First-principles data

Os2CoBa4O12 [R-3m] / Meep, on r2SCAN / extinction ratio of the wire grid at 248 nm: 5.2 dB / wire-grid polarizer transmittance at 248 nm: 65 %
Ga4OSe5 [P3m1] / Meep, on r2SCAN with the gap of HSE06 / extinction ratio of the wire grid at 248 nm: 50.6 dB / wire-grid polarizer transmittance at 248 nm: 41 %
α-SnO [P4/nmm] / Meep, on r2SCAN with the gap of HSE06 / extinction ratio of the wire grid at 248 nm: 42.2 dB / wire-grid polarizer transmittance at 248 nm: 43 %
CsRbCd3Te4 [Ima2], gap: HSE06, wavelength: 248, period: 100, width: 30, height: 150 / an index that was given by hand (remark: with an index that was given by hand) / extinction ratio of the wire grid at 248 nm: 61.1 dB / wire-grid polarizer transmittance at 248 nm: 41 % / real part of the film's complex refractive index at 248 nm: 2.76 / film extinction coefficient at 248 nm: 1.61
wurtzite MgTe / Meep, on r2SCAN+rVV10 with the gap of HSE06 / extinction ratio of the wire grid at 248 nm: 47.4 dB / wire-grid polarizer transmittance at 248 nm: 29 %
Ni2PdO4 [Cmmm] / Meep, on r2SCAN+U with the gap of HSE06 / extinction ratio of the wire grid at 248 nm: 41.4 dB / wire-grid polarizer transmittance at 248 nm: 36 %
Ca4PbTe5 [R-3m] / Meep, on r2SCAN+rVV10 with the gap of HSE06 / extinction ratio of the wire grid at 248 nm: 26.5 dB / wire-grid polarizer transmittance at 248 nm: 46 %
ReRuB4 [P-6m2] / Meep, on r2SCAN / extinction ratio of the wire grid at 248 nm: 39.7 dB / wire-grid polarizer transmittance at 248 nm: 41 %
Hf4AsN4Br2 [R-3m], gap: HSE06, wavelength: 248, period: 100, width: 30, height: 150 / Meep, on r2SCAN+rVV10 / extinction ratio of the wire grid at 248 nm: 48.8 dB / wire-grid polarizer transmittance at 248 nm: 40 %
Zn9Mg3Cs8Te16 [P2], gap: HSE06, wavelength: 248, period: 100, width: 30, height: 150 / Meep, on r2SCAN with the gap of HSE06 / extinction ratio of the wire grid at 248 nm: 57.1 dB / wire-grid polarizer transmittance at 248 nm: 40 %
Ta2Bi4PbO11Te [Pmc21] / Meep, on r2SCAN with the gap of HSE06 / extinction ratio of the wire grid at 248 nm: 45.0 dB / wire-grid polarizer transmittance at 248 nm: 41 %
Re4Co3Ru [P-6m2] / Meep, on r2SCAN / extinction ratio of the wire grid at 248 nm: 29.7 dB / wire-grid polarizer transmittance at 248 nm: 59 %